Computed values

triply charged cation [Ti(H2O)6]³⁺ in water, S = 1/2 state in an octahedral environment by ωB97M-V/SMD//B3LYP-D4 with 12 explicit outer waters → average total IAO charge on the outer-sphere water molecules 0.96 e
C3H5NO2S²⁻(aq), singlet; ligand, in any protonation state: L-cysteinate by ωB97M-V/SMD//B3LYP-D4 with 12 explicit outer waters → average total IAO charge on the outer-sphere water molecules -0.77 e
[Ir(OH)2(H2O)4]²⁺ complex in water, S = 1/2 state in an octahedral environment by ωB97M-V/SMD//B3LYP-D4 with 12 explicit outer waters → average total IAO charge on the outer-sphere water molecules 0.66 e
C4H5NO4²⁻(aq), singlet; ligand, in any protonation state: iminodiacetate by ωB97M-V/SMD//B3LYP-D4 with 12 explicit outer waters (remark: a structure keeps a stray imaginary mode) → average total IAO charge on the outer-sphere water molecules -0.74 e
[CrO2(OH)2]⁰(aq), tetrahedral coordination, spin singlet by ωB97M-V/SMD//B3LYP-D4 with 12 explicit outer waters (remark: a species often fell apart among outer waters) → average total IAO charge on the outer-sphere water molecules 0.17 e
hydrated C3H3O4⁻ ion in solution, singlet, closed by a hydrogen bond from an acidic OH to another of its oxygens, protonated at carboxyl O; ligand, in any protonation state: malonate by ωB97M-V/SMD//B3LYP-D4 with 12 explicit outer waters (remark: a structure keeps a stray imaginary mode) → average total IAO charge on the outer-sphere water molecules -0.34 e
C3H7NO3 dissolved in water, singlet, protonated at alcohol O and amine N; ligand, in any protonation state: L-serinate by ωB97M-V/SMD//B3LYP-D4 with 12 explicit outer waters → average total IAO charge on the outer-sphere water molecules -0.08 e
[Pt(OH)4]²⁻ dissolved in water, square-planar geometry, singlet state by ωB97M-V/SMD//B3LYP-D4 with 12 explicit outer waters → average total IAO charge on the outer-sphere water molecules -0.77 e
H4SiO4 dissolved in water, singlet, protonated at O ×4; ligand, in any protonation state: silicate by ωB97M-V/SMD//B3LYP-D4 with 12 explicit outer waters → average total IAO charge on the outer-sphere water molecules 0.13 e
C2H4N3 monocation in an aqueous medium, singlet, protonated at ring N ×2; ligand, in any protonation state: 1,2,4-triazole by ωB97M-V/SMD//B3LYP-D4 with 12 explicit outer waters → average total IAO charge on the outer-sphere water molecules 0.18 e
aqueous C4H5NO2, singlet, protonated at amide N; ligand, in any protonation state: succinimidate by ωB97M-V/SMD//B3LYP-D4 with 12 explicit outer waters → average total IAO charge on the outer-sphere water molecules -0.09 e
aqueous C2H3N, singlet; ligand, in any protonation state: acetonitrile by ωB97M-V/SMD//B3LYP-D4 with 12 explicit outer waters → average total IAO charge on the outer-sphere water molecules -0.06 e
C10H16N2O8 dissolved in water, singlet, protonated at amine N ×2 and carboxyl O ×2; ligand, in any protonation state: ethylenediaminetetraacetate by ωB97M-V/SMD//B3LYP-D4 with 12 explicit outer waters → average total IAO charge on the outer-sphere water molecules -0.18 e
[AsO2(OH)]²⁻ dissolved in water, trigonal-pyramidal coordination, total spin 0 by ωB97M-V/SMD//B3LYP-D4 with 12 explicit outer waters → average total IAO charge on the outer-sphere water molecules -0.81 e
[MnO4]⁻(aq), tetrahedral coordination, spin singlet by ωB97M-V/SMD//B3LYP-D4 with 12 explicit outer waters → average total IAO charge on the outer-sphere water molecules -0.14 e